Calculated properties

crystal; space group; case; functional; remark; result
rhombohedral ordered In0.5Al1.5O3; R3, No. 146; -; revPBE; doubtful: it includes the strain energy of another functional's geometry; formation enthalpy -2.42 eV atom⁻¹
rhombohedral ordered Sc0.5Ga0.5N; R-3m, No. 166; carbon at the nitrogen position (CN), site fraction 1/14; PBE; doubtful; "total spin moment per cell 0.436 μB; largest atomic spin magnetic moment 0.086 μB"
rhombohedral MgMn4O8 (magnesium manganese oxide); R-3m, No. 166; neutral magnesium antisite on the manganese site (MgMn) (site 2 of 2), 26-atom supercell; vdW-DF-C09; doubtful; "electronic density of states near the Fermi level (within about 0.4 eV) 0.227 states/eV per atom; electron spin polarization in an energy window around EF -97.29 %"
monoclinic Zr2GeSiO8; Pm, No. 6; -; PBEsol; -; average distance between Zr and its 6 nearest neighbours 2.071 Å